Calculated properties

Compound & Symmetry & Theory & Remark & Result \\
\hline
HfZrGe$_{2}$O$_{8}$ & Cm & DFT (PBEsol) & - & hole mass (harmonic mean over directions) 3.499 m_e; shear modulus (Hill average) 60.31 GPa; Young's modulus (Hill average) 163.1 GPa; Poisson's ratio (Hill average) 0.352; longitudinal speed of sound in a polycrystal 6.562 km/s \\
MgZn$_{3}$S$_{2}$Se$_{2}$ & Cmm2 & r2SCAN meta-GGA & - & lowest optical phonon at the zone centre (negative if imaginary) 77.85 cm⁻¹; mean electronic relative permittivity 5.379; long-wavelength refractive index (mean over directions) 2.319 \\
Al2Si2S3O3 & P1 & DFT (PBEsol) & - & static dielectric constant 10.8 \\
KMg$_{4}$As$_{3}$ & P4/mmm & DFT (PBEsol) & - & electron effective mass 0.39 m_e \\
Rb$_{2}$PdF$_{3}$Br & Amm2 & AM05 & - & formation energy -1.86 eV/atom \\
Cd4HgSeTe4 & Imm2 & vdW-DF-cx & - & volume 33.1 Å³/atom \\
LiCa$_{4}$Al$_{3}$N$_{6}$ & Im$\bar{3}$m & r2SCAN meta-GGA & without LO-TO splitting & highest zone-center phonon 1128 cm-1 \\
Tl$_{3}$PS$_{3}$ & R3m & r2SCAN meta-GGA & - & calculated smallest direct gap 1.439 eV \\